Compound  Space group  Case  Theory  Remark  Result
S4 Sn1 Ta1  P2/m, No. 10  -  r²SCAN+D3(BJ)  -  D_calc 5.401 g/cc; mean nearest-neighbour (NN) spacing 2.484 Å; a-axis lattice constant 5.777 Å; cell length b 3.530 Å; cell length c 6.451 Å; ∠(a, c) of the conventional cell 90.94 °
Al1 O3 V1  R3c, No. 161  spins alternating (0001) planes  DFT (PBE)  -  theoretical bandgap energy 0.15 eV
BiSbSe3  -  sheet, +1% biaxial strain in its plane  PET-OMat-S (machine-learned potential)  -  elastic strain energy 1.358 meV per atom; average in-plane stress (tensile positive) 0.724 N/m
Cr1 In2 Mn1 O6  P2_1/c, No. 14  -  PBE+U  -  a-axis lattice constant 5.163 Å; cell length b 5.372 Å; cell length c 9.568 Å; ∠(a, c) of the conventional cell 121.0 °
Mo4 Nb1 P6 Ta1  Cm, No. 8  -  DFT (r2SCAN)  doubtful: the average over energy may be far from the value at the Fermi level itself, and can even change the other way  density of states within about 0.4 eV of the Fermi energy 0.426 states/eV per atom
CsSnClIBr  P4/mmm  +2.4% uniaxial strain along [100], other dimensions held  DFT (r2SCAN)  doubtful  elastic strain energy 2.929 meV per atom
C1 Cr2 O1  P-6m2, No. 187  -  DFT (PBE)  doubtful  a-axis lattice constant 2.718 Å; cell length c 5.321 Å; D_calc 6.440 g/cc; mean nearest-neighbour (NN) spacing 2.032 Å
C5 Hf1 Nb2 Ta2  P-1, No. 2  P-1 order  DFT (PBEsol)  -  density of states within about 0.4 eV of the Fermi energy 0.309 states/eV per atom; configurational energy (Cm ordering taken as zero) -1.007 meV per atom